* Cd4Sn4S2Te5Se (No. 10): r²SCAN ρ_calc 6.446 g/cm^3, average distance from each atom to its closest neighbor 2.965 Å, lattice parameter a 7.382 Å, lattice constant b 4.275 Å, lattice parameter c 14.14 Å, lattice parameter β (conventional cell) 100.0 degrees
* BaSrMg2In6 (C222), -4.5% biaxial strain in the (001) plane: GGA-PBEsol volume 26.3 Å³ per atom
* Pb5S4Se (I4/m): PET-OMat-S (machine-learned potential) Hill-averaged shear modulus GH 25.08 GPa, E_VRH 64.25 GPa, C11 104.9 GPa, C12 27.95 GPa, C13 14.12 GPa, C33 118.3 GPa
* Hf3SiO8 (No. 121): HISS+SOC calculated energy gap 7.21 eV
* lithium gallium nitride (No. 206), -3% biaxial strain in the (110) plane: DD-RSH-CAM+SOC calculated minimum vertical band gap 4.488 eV [experimental value: unstrained Li3GaN2 (Li3AlN2 type, Ia-3): optical gap = 4.15 eV (298 K, optical absorbance and photoacoustic)]
* CuAl2PS2 (No. 119): HSE volume 19.2 Å³ per atom
* NiAgAl4 (P4/mmm): SevenNet-l3i5 (machine-learned potential) ΔHf -0.31 eV per atom
* LiVPO (No. 51): r²SCAN electronic density of states near the Fermi level (within about 0.4 eV) 0.544 states/eV per atom
* C2H6Hg (No. 14): DFT-LDA (remark: doubtful: it includes the strain energy of another functional's geometry) ΔHf -0.07 eV per atom
* Cd2HgO3 (No. 44): GAM B0 80 GPa
* Ti5Rh3 (No. 229): HSE (remark: without LO-TO splitting) ω_max(Γ) 275 1/cm
* Ru5NiSi6 (C2/m), -1% uniaxial strain along [010]: GGA-PBEsol volume 12.2 Å³ per atom